Calculated properties

TiCo4Cu3 in I4/mmm | PET-OMat-S (machine-learned potential) | polycrystalline shear modulus in the Voigt-Reuss-Hill approximation 67.13 GPa | Young's modulus E in the Hill approximation 177.1 GPa | second-order elastic constant C11 227.5 GPa | second-order elastic constant C12 148.8 GPa | second-order elastic constant C13 135.2 GPa | second-order elastic constant C33 189.7 GPa
GaY3N in Pm-3m, no. 221 | r²SCAN | volume 21.3 A^3/atom
ordered Cs0.25Rb0.25Li0.5Br0.5Cl0.5 in Amm2, no. 38 | MS1 (remark: doubtful: the cell and its end members may not have kept one structure) | CsRbLi2Br4–CsRbLi2Cl4 mixing energy (Amm2 endmembers as reference) 19.72 meV atom⁻¹
NiPtRu2 in Cmmm, no. 65, biaxially strained by +2.4% in the (100) plane | MACE-MPA-0 (machine-learned potential) | volume 14.1 A^3/atom
Sr3Hf3Sb2P4 in P-1 | PET-MAD-S 1.6 (machine-learned potential) | K_0 69 GPa
AlCu2Pt in I-4m2, no. 119 | EAM (force field) | polycrystalline shear modulus in the Voigt-Reuss-Hill approximation 36.36 GPa | Young's modulus E in the Hill approximation 99.64 GPa | second-order elastic constant C11 161.4 GPa | second-order elastic constant C12 111.0 GPa | second-order elastic constant C13 117.6 GPa | second-order elastic constant C33 139.0 GPa
Sc2NiZn3 in R-3m | GGA-PBEsol | second-order elastic constant C33 193.2 GPa | second-order elastic constant C44 62.05 GPa | Drude plasma energy ħω_p averaged over directions 4.408 eV | bare in-plane plasma frequency ω_p,ab 4.478 eV | Drude plasma energy ħω_p along the c axis 4.263 eV | product of resistivity and electron mean free path, averaged over directions 10.81 10⁻¹⁶ Ω m²
NiGdAs in P63/mmc, no. 194 | PBEsol+SOC | total magnetic moment per atom 2.35 μB per atom